At the DFT-r2SCAN level, Ga2PSb in P3m1 shows an electronic density of states near the Fermi level (within about 0.4 eV) of 0.043 states/eV per atom.